Calculated properties

At the r2SCAN meta-GGA level, an O atom (bonded to 1 In and 2 Ga; 3.38 Å from the defect) at interstitial H (charge -1; as H on metal; nearest metals In at 1.8 Å, Ga at 2.7 Å, In at 2.9 Å, Ga at 3.3 Å and Ga at 3.7 Å) in amorphous 2:2:1 indium-gallium-zinc oxide (remark: such values missed their lab check; a learned potential made the glass; usually not the lowest form at this charge; includes a lasting rearrangement of the glass) shows a ¹⁷O QCC (C_Q) of -4.95 MHz and an asymmetry ηQ of the quadrupole coupling tensor of 0.66. According to HSE06//r²SCAN+rVV10, the otherwise clean (10-10) surface of wurtzite ZnO at an adsorbed hydrogen coverage of 8.9 atoms nm⁻² (cell area 1.34 nm²) has an E_VBM − E_vac of the slab of -7.39 eV and a slab EC relative to the vacuum level of -4.70 eV. At the r²SCAN+rVV10 level, the reaction O-H* + Hf(MeCp)2Me2 → O-Hf(MeCp)2Me* + CH4 (Hf(MeCp)2Me2 = dimethylbis(methylcyclopentadienyl)hafnium) on amorphous Al2O3 surface bearing 7.2 OH groups per nm² (supercell area of 2.22 nm²) (remark: one patch of a glass that a learned potential made; the slab has a lower form) shows a Bader charge on the reacting H atom in the transition state of 0.48 e, a Bader charge on the reacting Hf atom in the transition state of 2.25 e and a Bader charge on the reacting C atom in the transition state of -0.42 e. At the dielectric-dependent r²SCAN hybrid on r²SCAN geometries level, the Frank partial of interstitial type in SiC [F-43m] (Burgers vector 1/3⟨111⟩, line along ⟨110⟩, fault plane (111), lowest core structure found, dipole array with cores 15 Å apart) (remark: the same calculation in HSE06 missed its lab check; the cell has little or no gap, so it may not be converged; an electronic state is unsure) shows a HOMO position above bulk Ev, both cores considered, bulk bandgap 2.6 eV of 2.33 eV and a lowest unoccupied state above the bulk valence band maximum, over both dislocation cores, for a bulk band gap of 2.6 eV of 2.65 eV. At the HSE06 on r²SCAN geometries level, an In atom (neighbours O at 2.09, 2.16, 2.19, 2.25, 2.27 and 2.29 Å; nearest metal Zn at 3.01 Å; 4.41 Å from the defect) at an O vacancy (charge +1; the missing O was bonded to 1 Ga and 3 Zn; nearest metals Ga at 1.8 Å, Zn at 2.1 Å, Zn at 2.2 Å, Zn at 2.2 Å and In at 2.9 Å) in amorphous In-Ga-Zn oxide (In:Ga:Zn = 1:1:2) (remark: a learned potential made the glass; it may ionize in a larger cell; this form is never the stable one in HSE06) shows a site-projected s spin magnetisation (PAW sphere) of 0.003 electrons, a np↑ − np↓ within the atomic PAW sphere of 0.001 electrons and a d-orbital spin population in the atom's PAW sphere of 0.000 electrons. At the ωB97M-V//PBE0-D3(BJ) level, the gas-phase reaction LaF → La + F (remark: not checked against measurements; spin-contaminated; spin-orbit coupling is treated only roughly; a ground state's spin is unsure) shows a bond dissociation enthalpy (BDE) at 298 K of 658.5 kJ mol⁻¹, a reaction Gibbs energy, ΔrG, at T = 298 K and p = 1 bar of 628 kJ mol⁻¹, a reaction Gibbs energy, ΔrG, at T = 500 K and p = 1 bar of 607 kJ mol⁻¹ and a reaction Gibbs energy, ΔrG, at T = 700 K and p = 1 bar of 585 kJ mol⁻¹. At the rev-vdW-DF2//r²SCAN+rVV10 level, the reaction [C6H5N]H* + Hf(NMe2)4 → [C6H5N]Hf(NMe2)3* + HNMe2 (Hf(NMe2)4 = tetrakis(dimethylamido)hafnium) at a full inhibitor layer of aniline (bound by aniline → C6H6N* + ½ H2; 4.5 per nm²), less one molecule per cell, on clean TiN(100) (supercell area of 1.78 nm²) (remark: not checked against measurements; from a constrained structure, not a true saddle) shows a transition-state energy relative to the separated reactants of 1.01 eV and an Ea from the adsorbed state of 1.60 eV. According to PBE0-D4//rev-vdW-DF2, solid Ti(C11H19O4)2(NEt2)2 (C11H19O4 has SMILES CC(C)(C)OC(=O)C=C([O-])OC(C)(C)C) (disordered molecular crystal modeled as ordered, space group P-1, 4 formula units in the primitive cell) (remark: the same calculation in rev-vdW-DF2 missed its lab check on differences between like compounds) has a ΔE_sub (static, no vibrations) of 130.1 kJ mol⁻¹, a heat of sublimation at 298 K (approximated as static energy − 2RT) of 125.2 kJ mol⁻¹ and a dispersion component (D4) of the static energy of sublimation of 158.0 kJ mol⁻¹. According to ωB97M-V//r²SCAN+rVV10, the reaction InMe3 → InMe2* + Me* (InMe3 = trimethylindium) on amorphous HfO2 surface bearing 6.7 OH groups per nm² (supercell area of 1.19 nm²) (remark: r2SCAN+rVV10 missed its lab check on barriers; one patch of a glass that a learned potential made; the saddle may be that of another motion) has an Ea from the adsorbed state of 0.39 eV and a transition-state energy relative to the separated reactants of -0.87 eV. According to TASK, an O vacancy near the interface of amorphous Al2O3 on amorphous InGaZn4O7 (3.0 Å into the amorphous Al2O3 from interface 2, at a site bonded to 3 Al) (remark: one site in one model; shallow levels aren't counted; includes a wider rearrangement of the stack; a lower structure may be missing) has a stable charge state q for any EF in the a-InGaZn4O7 gap of 2 e. According to rev-vdW-DF2, SiFN(CH3)2* → SiN(CH3)2* + F* on the Si-terminated CoSi2(111) surface (remark: this method missed its lab check) has a barrier height from the adsorbed reactant to the transition state of 0.85 eV. According to r2SCAN meta-GGA, a Ti interstitial in alpha-Ga2O3 [R-3c] (remark: the spin is unsure; a lower state may be missing; the guest may have taken a host atom's site) has a no. of unpaired e⁻ (charge +4) of 0.0.